Computed values

1. pristine (110) surface of rutile TiO₂, ordered monolayer of the carboxylic acid C3H6O2 (R-COOH → RCOO* + H*, R = ethyl, H* on a surface anion), coverage 5.23 molecules nm⁻², 2 per surface cell: BEEF-vdW on rev-vdW-DF2 geometries (remark: this kind of calculation missed its lab check; sensitive to the slab's thickness; such changes were mostly too negative; not every molecule is bonded to the surface; protons moved, so the layer isn't quite the equation's product) change in work function after coating, taken as the vacuum-level step with band bending neglected -2.09 eV
2. polar o-HfO₂ with 6.25% of the cations replaced by Er and 1.56% of the O sites left vacant as compensation, Hf₃₀Er₂O₆₃ SQS (one configuration), (111) film strained biaxially by -2%, collective polarization reversal, anions crossing the cation planes, Pbcm-mediated: DFT (PBEsol) (remark: not checked against measurements) ferroelectric switching barrier 153.0 meV per formula unit, energy of the polarization-reversed state with respect to the starting state, for a fixed dopant arrangement 8.5 meV per formula unit, c-axis spontaneous polarization, half the polarization change on switching 66.1 μC/cm²
3. hydroxylated (-111) surface of monoclinic HfO₂ with 2.3 terminal OH/nm² and 2.3 bridging OH/nm², band of the Zr-O stretch of OH bonded to Hf and Zr (mixed with the bend of OH bonded to Hf and Zr; one mode per cell) at the reacting site after the step O-H* + ZrCl4 → O-ZrCl3* + HCl, computational cell 1.3 nm² in area: DFT (PBEsol) (remark: not checked against measurements; the product may have lower forms; less sure, as it couples to atoms that were held) integrated IR absorption intensity per cell, polarised along the surface normal 0.2 km/mol
4. dissociation of adsorbed MoOCl₄ into adsorbed MoCl₄ and O on Cl-precovered Mo(321) (7.2 Cl atoms per nm²), slab area 1.11 × 10⁻¹⁴ cm² per cell: rev-vdW-DF2 (remark: this method missed its lab check on clean surfaces' barriers; the layer rearranges into a higher form than its reference, and a lower one may exist; any barrier to entering the layer is left out; further bonds break past the saddle) transition-state energy relative to the gas-phase reactant -2.86 eV
5. the reaction SiH4* → SiH3* + H* on Ni-terminated δ-Ni2Si(100) (axes b < a < c) precovered with 5.7 Cl per nm², 1.05 nm² cell: harmonic transition-state theory on r2SCAN+rVV10//rev-vdW-DF2 (remark: the same calculation in rev-vdW-DF2 missed its lab check on clean surfaces' barriers) log10 of the rate constant of the forward reaction in s⁻¹ at 200 °C 9.6, log10 of the rate constant of the forward reaction in s⁻¹ at 300 °C 10.3, log10 of the rate constant of the forward reaction in s⁻¹ at 400 °C 10.7, log10 of the reverse rate constant in s⁻¹ at 300 °C, per site at unit coverages 8.3, log10(reaction probability per collision from the gas) at 300 °C, site blocking by the layer ignored 0.0
6. ordered Hf₀.₅Zr₀.₅O₂ (Pc, #7), N on the O site, at an O site coordinated by 2 Hf and 2 Zr (mean distance 2.19 Å), magnetic moment 0 μB in charge state +7 and 1 μB in charge state +6, metastable configuration in charge state +6: HISS (remark: it has rearranged away from the named sites; one charge is never the lowest (negative U); an unsure charge correction; a lower structure may be missing; the host also self-traps holes; such values missed their lab check) photon energy of vertical emission on hole capture at charge +6, if radiative 3.12 eV, vertical photoionisation energy for hole release from charge state +7 5.52 eV
7. wurtzite ZnO (P63mc), Ag on Zn's site next to N on O's site, charge -1, spin 1/2, about C3v symmetry: DD-PBE0 on HSE06 geometries sum of Ag atomic spin populations 0.24 electrons, sum of N atomic spin populations 0.57 electrons, sum of O atomic spin populations 0.14 electrons, sum of Zn atomic spin populations 0.04 electrons
8. H transfer from adsorbed CH₃CH(CH₂)NCHCH to the Ni/Si-terminated NiSi(010) surface (unit cell with b < a < c) to give CH₃C(CH₂)NCHCH* and H*: rev-vdW-DF2 dTS(C-H), breaking bond 1.75 Å, absolute value of the transition-state imaginary frequency, frozen slab 277 cm⁻¹, net Bader charge of the adsorbate at the transition state -1.86 e, zero-point energy contribution to the forward activation barrier -0.16 eV